Computed values

According to r²SCAN, Y4AlS3 (I4/mmm) has a bulk modulus of 79 GPa.
According to r²SCAN, rhombohedral Cr2CdC (R3m) has a bulk modulus of 122 GPa.